At the MACE-MPA-0 (machine-learned potential) level, KH2PO3Se (Cm) shows a minimum optical phonon frequency ω<sub>min</sub> at the Γ point (imaginary modes negative) of 68.61 cm-1.
According to PET-MAD-S 1.6 (machine-learned potential), BeZn<sub>5</sub>S<sub>4</sub>Te<sub>2</sub> (P3m1, No. 156) has a minimum optical phonon frequency ω<sub>min</sub> at the Γ point (imaginary modes negative) of 35.72 cm-1.